Simulation summary

LAK on r²SCAN geometries run on amorphous InGaZnO4 (cooled at 3 K/ps), Zn atom (bonded to 5 O at 1.94 to 2.32 Å), defect-free, quenched sample 5 (remark: such values missed their lab check; a learned potential made the glass) finished: quadrupole coupling C_Q of ⁶⁷Zn = -15.2 MHz
hybrid DFT (HSE06) run on α-As2Se3, Si dopant on a Se site, 4e position, CN = 2 (As), average neighbour distance 2.43 Å (remark: a charge may not be stable) finished: zero phonon line (hole capture at charge -1) = 1.23 eV, relaxation energy (hole capture at charge -1) = 0.78 eV, mean phonon energy (hole capture at charge -1) = 8 meV, lower bound on the Huang Rhys factor (hole capture at charge -1) = 97.3, classical barrier to nonradiative capture (hole capture at charge -1) = 0.06 eV
harmonic transition-state theory on optB88-vdW//rev-vdW-DF2 run on *CH2OH → *CHOH + *H on the Al/Co-terminated CoAl(110) facet (remark: the same calculation in rev-vdW-DF2 missed its lab check on barriers) finished: log10 of the forward rate constant in s⁻¹ (200 °C) = 11.9, log10 of the forward rate constant in s⁻¹ (300 °C) = 12.2, log10 of the forward rate constant in s⁻¹ (400 °C) = 12.4, log10 of the backward rate constant in s⁻¹ (300 °C, per site at unit coverages) = 8.2
hybrid DFT (HSE06) run on a-HfO2/a-InGa3Zn2O8 interface with a nearby oxygen vacancy, at a depth of 4.0 Å in amorphous InGa3Zn2O8 from interface 2, with 1 Ga and 3 In nearest neighbors (remark: one site in one model; one charge is only metastable; the glass itself may hold the carrier; the defect moves or rebonds away from this site; includes a wider rearrangement of the stack; not converged with the cell's size; a lower structure may be missing; this method missed its lab check; includes rebonding) finished: vertical level above valence band of amorphous InGa3Zn2O8 (charge +1 to +2) = 1.87 eV, mass-weighted displacement ΔQ between the charge states (+2/+1) = 36.3 amu^½ Å